r2SCAN+D4 gives hafnium nitride bromide (HfNBr) (Pmmn, #59) (remark: or more) an electron mass in the heaviest direction of 50 mₑ and a hole mass in the heaviest direction of 50 mₑ.